First-principles data

## a-InGaZnO4 cooled at a rate of 3 × 10¹² K/s, O atom (bonded to 2 Ga and 2 Zn; 2.72 Å from the defect) at an O vacancy holding one H (charge -1; as H on metal; the missing O was bonded to 2 In, 1 Ga and 1 Zn; nearest metals Zn at 1.7 Å, Ga at 1.7 Å, In at 2.0 Å, In at 2.3 Å and Zn at 3.2 Å)
r²SCAN results
remark: not checked against measurements; a learned potential made the glass; it may ionize in a larger cell; metals trap two of the electrons, and in HSE06 such forms are almost never as stable as charge +1; without the cell's charged background, about 0.2 eV higher per unit of positive charge; with the core hole its sign may differ
initial-state ΔBE(O 1s) vs. the O mean in the defect-free film: 0.35 eV
initial-state O 1s core-level shift (CLS) from the same atom's binding energy in the pristine structure: -0.07 eV